Within HSE, Au2SiO3 in C2/c is found to have a calculated smallest direct gap of 2.58 eV and a calculated E_g^SOC of 2.43 eV.
Within HSE06+D3, Li2CO3·H2O in P2_1/c, no. 14 is found to have a calculated smallest direct gap of 7.50 eV, a calculated density of 2.04 g/cc and a formation energy ΔE_cp relative to the most competing phases of 28 meV/atom.